HSE06-D3(BJ) on r2SCAN+rVV10 geometries gives atomic helium (one atom) on a free-standing pristine two-layer sheet of hexagonal SiO2 (at the equilibrium physisorption geometry) a calculated gap between the highest occupied and lowest unoccupied states at Γ for a sheet supercell of 84 atoms of 7.34 eV.
r2SCAN ΔSCF on HSE06 geometries predicts that a Si atom (bonded to 4 C at 1.88 to 1.89 Å; 6.4 Å into the 4H-SiC from the interface) in a stack of SiO2/4H-SiC(1-100) stack (remark: atoms' shifts narrowly missed their lab check; one small model of the interface; the frozen core made Si's shifts 12% too large in test molecules) has a Si 2p chemical shift from the average binding energy in the bulk-like region of the 4H-SiC of 0.00 eV.
r2SCAN+rVV10 predicts that Sr-substituted polar orthorhombic HfO2 with Sr on 6.25% of cation sites and 3.12% of the O sites vacant to compensate it (single-domain (001) epitaxial film at +2% in-plane biaxial strain, single Hf30Sr2O62 SQS, 1 ∥ long axis, 3 ∥ polarization defined relative to the fluorite phase) (remark: not checked against measurements) has an e33 of -1.99 C m⁻², an e31 of -2.71 C m⁻², an e32 of -2.05 C m⁻², an e15 of -0.72 C m⁻² and an e24 of 0.25 C m⁻².
r2SCAN+rVV10 predicts that O2 adsorbed on hydroxylated monoclinic ZrO2(-111), with 4.5 bridging OH per nm² (coverage 0.75 per nm², intact) has a deformation energy of the surface of 0.01 eV, a ΔE_def of the adsorbate of 0.00 eV, an interaction energy (E_int) of the distorted fragments, adsorbate and surface of -0.27 eV, a change in nonlocal dispersion energy on adsorption of -0.13 eV, a ZPE change on adsorption of 0.02 eV and a top harmonic vibrational wavenumber of the adsorbate of 1602 cm^-1.
transition-state theory on optB88-vdW//r2SCAN+rVV10 predicts that the reaction O-H* + MoOF4 → O-MoOF3* + HF at a full inhibitor layer of bis(dimethylamino)dimethylsilane (bound by SiMe2(NMe2)2 + H* → SiC4H12N* + C2H7N; 1.8 per nm²), less one molecule per cell, on amorphous Al2O3 with 7.2 OH/nm² (A = 1.11 nm², P = 10 Pa) (remark: not checked against measurements; its electronic state is in doubt; one patch of a glass that a learned potential made; the slab has a lower form; with estimated vibrations) has a log10 of the reaction probability at 400 °C of 0.0.
r2SCAN on HSE06 geometries predicts that O_C–v_C in 4H-silicon carbide (4H polytype, charge -1, spin 1/2, on the hexagonal site of C and the quasi-cubic site of C, about Cs symmetry, nucleus: C with 4 Si at 1.84 to 2.19 Å, 2.19 Å from the atom with the most spin, mean of 2 alike) has a ∫(ρ↑ − ρ↓) dV over the atom's Voronoi cell of 0.066 electrons.
ωB97M-V//PBE0-D3(BJ) predicts that the gas-phase reaction Zr(NEt2)4 → Zr(NHEt)(NEt2)3 + C2H4 (remark: not checked against measurements) has a reaction enthalpy at 298 K of 72.6 kJ/mol, a ΔGr at 298 K and 1 bar of 24 kJ/mol, a ΔGr at 500 K and 1 bar of -11 kJ/mol and a ΔGr at 700 K and 1 bar of -45 kJ/mol.
r2SCAN+rVV10 gives N* on a-SiO2, OH density 4.1 nm⁻² (θ = 0.69 nm⁻²) (remark: one small patch, and a learned potential made the glass; the surface is metastable, as it has a lower form; a bond of the surface opens) a d_min(N_ads-Si_surf) of 1.76 Å, a d_min(N_ads-O_surf) of 1.37 Å and a shortest H···N hydrogen-bond distance (surface O-H donor) of 1.78 Å.
r2SCAN gives slip by 1/2[1-10] on (110) in TaC (Fm-3m) (under 2% compressive biaxial strain in the plane) (remark: not checked against measurements) an unstable stacking-fault energy, relaxed only along the normal of 1640 mJ/m², a fraction of the full slip at which the generalized stacking fault energy peaks, relaxed only along the normal of 0.5 and a maximum restoring stress, relaxation along the plane normal only of 27.40 GPa.
rev-vdW-DF2 gives cyclo[C(CH3)CH2CH2CHCHCH] adsorbed on Mo(110) (remark: this method missed its lab check) an E_ads (negative if bound) of -2.61 eV and an E_form using CH4 gas and H2 gas as references of 4.38 eV.
r2SCAN gives an O atom (bonded to 2 In and 2 Zn; 3.27 Å from the defect) at an O vacancy holding two H (charge +2; as one H on metal and a hydroxyl; the missing O was bonded to 1 In and 2 Zn; nearest metals Zn at 1.9 Å, In at 2.2 Å, Zn at 2.4 Å, In at 3.1 Å and Zn at 3.6 Å) in amorphous 2:1:3 indium-gallium-zinc oxide (remark: not checked against measurements; a learned potential made the glass; without the cell's charged background, about 0.2 eV higher per unit of positive charge; with the core hole its sign may differ) an O 1s binding energy shift in the initial-state approximation, relative to the O mean in the pristine film of 0.48 eV and an initial-state chemical shift of the O 1s XPS binding energy from the same atom's defect-free value of 0.03 eV.
LDA predicts that Al-substituted polar orthorhombic ZrO2 with Al on 6.25% of cation sites and 1.56% of the O sites vacant to compensate it (εxx = εyy = -2% referred to the polar phase's (001) plane, this phase's own lowest-energy orientation, one SQS realization, Zr30Al2O63) (remark: not checked against measurements) has a ΔE vs. polar Pca21 film of -20.7 meV per formula unit.
transition-state theory on r2SCAN+rVV10 predicts that the reaction [C2H6N]* + Mo(C6H6)2 → [C2H6N]Mo(C6H6)* + C6H6 at a full inhibitor layer of bis(dimethylamino)dimethylsilane (bound by SiMe2(NMe2)2 → SiC4H12N* + C2H6N*; 1.1 per nm²), less one molecule per cell, on pristine (100) surface of TiN (A = 1.78 nm², P = 10 Pa) (remark: not checked against measurements; from a constrained structure, not a true saddle; its electronic state is in doubt; with estimated vibrations) has a base-10 logarithm of the Arrhenius A factor for reaction from the adsorbed precursor state in s⁻¹ at 250 °C of 12.7 and a lg(k/s⁻¹) for the reaction starting from the adsorbed state, 250 °C of -9.9.
transition-state theory with Eckart tunneling on PBE0-D3(BJ)//ωB97X-D3(BJ) gives the gas-phase silylation SiH2I2 + SiH4 → SiH3SiH2I + HI (remark: not checked against measurements) a log₁₀ of the second-order rate constant (cm³ molecule⁻¹ s⁻¹) in the infinite-pressure limit at 100 °C of -37.4, a log₁₀ of the second-order rate constant (cm³ molecule⁻¹ s⁻¹) in the infinite-pressure limit at 200 °C of -32.2, a log₁₀ of the second-order rate constant (cm³ molecule⁻¹ s⁻¹) in the infinite-pressure limit at 300 °C of -28.7 and a log₁₀ of the second-order rate constant (cm³ molecule⁻¹ s⁻¹) in the infinite-pressure limit at 400 °C of -26.2.
HSE06 predicts that the point defect Cl_Se in 2H-tungsten diselenide (remark: not converged with the cell's size; this method missed its lab check on levels) has an emission bandwidth at 300 K for hole capture by a center of charge 0 of 0.25 eV.
HSE06 predicts that hydrogen ad-atom on a free-standing single sheet of hexagonal BN (remark: not checked against measurements) has a neutral defect formation energy referenced to H2 gas of 2.26 eV.